Crystal & Symmetry & Method & Formation energy [eV per atom] \\
\hline
Mg14NiMnO16 & Pmmm & r²SCAN+U & -2.86 \\
Zr2Cr3Si & Cmcm & r²SCAN & -0.21 \\
Ba8Sr2Au & C2/m & r²SCAN & -0.18 \\
CdAl2TeO6 & C2/c & r²SCAN & -2.20 \\
Rb2CuCdF6 & P4/mmm & r²SCAN & -2.52 \\
Cs3Cr2H9 & P63/mmc & r²SCAN & -0.25 \\
TlBe2PuF8 & P-1 & r²SCAN+U & -3.44 \\
CaCu8P4 & I4/m & r²SCAN & -0.27 \\
Ni4Pt7 & P-1 & r²SCAN & -0.09 \\
La3Ni2Sn3 & Cmcm & r²SCAN & -0.70 \\
Mg3TiAu12 & P4/mmm & r²SCAN & -0.33 \\
LiTlGe2Cl6 & C2/c & r²SCAN+rVV10 & -1.21 \\